{"formula": "ordered Sn1.5Ge1.5N4", "sg": "R3", "xc": "PET-OMat-S+D3(BJ) (machine-learned potential)", "remark": "without LO-TO splitting", "top zone-centre optical mode [cm-1]": 790}
{"formula": "intermetallic Bi3Pb", "sg": "Cm", "xc": "revPBE", "remark": "doubtful", "average Fermi velocity [10⁵ m/s]": 7.519}
{"formula": "Ta2Nb2AsP3", "sg": "Cm", "case": "-1.2% biaxial strain in the (010) plane", "xc": "PBEsol", "remark": "doubtful", "density of states N(E) averaged over approximately EF ± 0.2 eV [states/eV per atom]": 0.124}
{"formula": "TiSnS4 (titanium tin sulfide)", "sg": "Imma", "case": "+1.8% shear strain between [010] and [001]", "xc": "AM05", "E(ε) − E(0) [meV per atom]": 0.683, "shear stress [GPa]": 0.562}
{"formula": "Pb2ZrTiO6 (lead zirconium titanium oxide)", "sg": "I4mm", "case": "+0.75% biaxial strain in the (001) plane", "xc": "PBEsol", "E(ε) − E(0) [meV per atom]": 0.985, "mean in-plane stress (negative in compression) [GPa]": 1.760}
{"formula": "Ga5PSb4", "sg": "R3m", "xc": "PET-OMAD-S (machine-learned potential)", "bulk modulus B0 [GPa]": 52}
{"formula": "SnSc2Te4", "sg": "R-3m", "xc": "LDA", "formation energy [eV per atom]": -0.92}
{"formula": "SnNbS2Se2", "sg": "P3m1", "case": "at 4 GPa", "xc": "PBE+D3(BJ)", "density of states N(E) averaged over approximately EF ± 0.2 eV [states/eV per atom]": 0.481}